formula, symmetry, system, functional, ionization potential [eV]
Zr2VCo2IrGeBi2(100) slab, Imm2, no spin, r2SCAN, 4.07